Computed values

hexagonal potassium silver oxide KAgO [P6₃/mmc, No. 194] was studied in DFT-r2SCAN, where its calculated energy band gap equals 0.00 eV. NiI2Br2 [C2/m] was studied in r2SCAN+rVV10, where its formation energy equals -0.32 eV/atom. cubic cobalt nickel boride Co₁₃Ni₁₀B₆ [Fm3̄m, No. 225] was studied in DFT-r2SCAN, where its formation energy equals -0.11 eV/atom. Within DFT-r2SCAN, triclinic sodium molybdenum sulfide NaMoS₂ [P1̄, No. 2] is found to have a volumetric mass density of 4.39 g/cc and an energy of cohesion of 4.22 eV/atom. rhombohedral lithium yttrium scandium selenide Li₂YScSe₄ [R3̄m, No. 166] was studied in DFT-HSE06, where its calculated energy band gap equals 2.17 eV. Within DFT-PBE, monoclinic cesium gallium telluride CsGaTe₂ [C2/c, No. 15] is found to have a volume of 43.8 A^3/atom. cubic cobalt vanadium sulfide Co₈VS₈ [Fm3̄m, No. 225] was studied in DFT-PBEsol, where its formation energy equals -0.57 eV/atom. Within r2SCAN+rVV10, hexagonal Y-Fe-Bi compound Y₆FeBi₂ [P6̄2m, No. 189] is found to have a calculated energy band gap of 0.00 eV. Within DFT-PBE, hexagonal titanium tantalum tin boride Ti₃TaSn₂B₄ [P6̄m2, No. 187] is found to have a net magnetization of 0.00 μB/atom. tetragonal gallium ruthenium oxide GaRuO₄ [I4₁md, No. 109] (transition: Néel) was studied in r2SCAN linear response, mean field, where its mean-field Néel temperature T_N from linear-response theory equals 397 K. rhombohedral thallium ruthenium fluoride TlRuF₆ [R3̄, No. 148] was studied in r2SCAN+rVV10, where its net magnetization equals 0.00 μB/atom. Within r2SCAN+rVV10, orthorhombic CsSbTeO₆ [Imma, No. 74] is found to have a volumetric mass density of 5.98 g/cc, an energy relative to competing phases of -92 meV atom⁻¹ and an energy of cohesion of 4.18 eV/atom.